First-principles data

the tetragonal TiAl(110)/rhombohedral RbTmO2(0001) interface was studied in r2SCAN+rVV10, where its closest atomic contact across the interface equals 3.97 angstrom and its interfacial dipole energy equals 2.67 eV.
Within r2SCAN+rVV10, the hexagonal Hf2S(0001)/rhombohedral In5Cl9(10-11) interface is found to have a closest atomic contact across the interface of 2.54 angstrom and an interfacial dipole energy of 0.68 eV.
Within r2SCAN+rVV10, the cubic LaS(100)/cubic CdS(100) interface is found to have a closest atomic contact across the interface of 2.77 angstrom and an interfacial dipole energy of -4.51 eV.
the anti-ThCr2Si2-type Gd2BiO2(001)/hexagonal MoS2(0001) interface was studied in r2SCAN+rVV10, where its closest atomic contact across the interface equals 2.78 angstrom and its interfacial dipole energy equals -0.81 eV.
Within r2SCAN+rVV10, the hexagonal MoP(10-11)/monoclinic As2Se3(010) interface is found to have a closest atomic contact across the interface of 2.45 angstrom and an interfacial dipole energy of -0.70 eV.
P63/mmc NbSe2(0001) on P-3m1 La2O3(0001) was studied in r2SCAN+rVV10, where its closest atomic contact across the interface equals 2.91 angstrom and its interfacial dipole energy equals 0.24 eV.
Within r2SCAN+rVV10, the tetragonal Ta2Se(001)/wurtz-stannite AgCd2GaS4(100) interface is found to have a closest atomic contact across the interface of 3.49 angstrom and an interfacial dipole energy of -0.54 eV.
I4/mmm In(101) on Fd-3m ZnGa2O4(111) was studied in r2SCAN+rVV10, where its closest atomic contact across the interface equals 2.23 angstrom and its interfacial dipole energy equals 1.18 eV.
Within r2SCAN+rVV10, the rhombohedral PdCoO2(01-12)/tetragonal AlInAs2(100) [zincblende (110)] interface is found to have a closest atomic contact across the interface of 1.82 angstrom and an interfacial dipole energy of 0.60 eV.
Within r2SCAN+rVV10, P63/mmc ZrNi3(10-10) on R-3m YOF(0001) is found to have a closest atomic contact across the interface of 2.19 angstrom and an interfacial dipole energy of 0.81 eV.
the monoclinic TiO(20-1)/rhombohedral CuRhO2(01-12) interface was studied in r2SCAN+rVV10, where its closest atomic contact across the interface equals 1.92 angstrom and its interfacial dipole energy equals -1.99 eV.
the orthorhombic FeAl6(100)/monoclinic HfS3(001) interface was studied in r2SCAN+rVV10, where its closest atomic contact across the interface equals 2.32 angstrom and its interfacial dipole energy equals -0.77 eV.